crystal  space group  case  functional  result
SnTa2O5Cl2  I4/mmm, No. 139  -  r²SCAN+rVV10  atomic volume 17.2 A^3/atom
K2O2  Cmce, No. 64  -  DFT (PBE)  theoretical bandgap energy 2.26 eV
V2O3F  Cmcm, No. 63  -  r²SCAN+U+rVV10  largest local moment 1.45 μ_B; saturation magnetization 0.56 T; energy advantage of parallel spin alignment over the best alternative arrangement 11 meV per magnetic atom
Mn4NCl5  C2/m, No. 12  -  r²SCAN+U+rVV10  theoretical density 3.53 g/cm3
MgC2  P42/mnm  -  r2SCAN meta-GGA  theoretical minimum direct band gap 3.26 eV
CrNbTcO6  P42nm, No. 102  -  r²SCAN+U  theoretical density 5.70 g/cm3; formation energy ΔEcp relative to the most competing phases 12 meV/atom
CsIrO4  C2/c  -  r2SCAN meta-GGA  theoretical density 5.39 g/cm3; formation energy ΔEcp relative to the most competing phases 14 meV/atom; E_coh per atom 4.20 eV atom⁻¹
CaCrMoO4  Imma  -  r²SCAN+U  theoretical density 4.74 g/cm3; formation energy ΔEcp relative to the most competing phases 38 meV/atom
MnSbF8  C2/c  -  r²SCAN+U+rVV10  theoretical density 4.28 g/cm3; formation energy ΔEcp relative to the most competing phases 34 meV/atom
IrVO4  P21  -  r2SCAN meta-GGA  theoretical density 8.37 g/cm3; formation energy ΔEcp relative to the most competing phases 15 meV/atom; E_coh per atom 5.65 eV atom⁻¹
EuBeH4  Cmcm, No. 63  -  DFT (PBE)  theoretical density 4.20 g/cm3; formation energy ΔEcp relative to the most competing phases -43 meV/atom; E_coh per atom 2.82 eV atom⁻¹; DOS at the Fermi level 0.15 per eV per atom
NdPdAg4As2  P21/m, No. 11  nonmagnetic calculation  r2SCAN meta-GGA  heat of formation -0.49 eV atom⁻¹
LiAg2F4  I-42m, No. 121  -  r2SCAN meta-GGA  atomic volume 14.2 A^3/atom
K10Pt5Cl24  P4/mmm  -  HSEsol  net magnetic moment μ 0.00 μ_B/atom
TiWO4  I41md, No. 109  -  r²SCAN+U  atomic volume 11.1 A^3/atom
BaSrSb  I4/mmm  -  r²SCAN+rVV10  heat of formation -1.12 eV atom⁻¹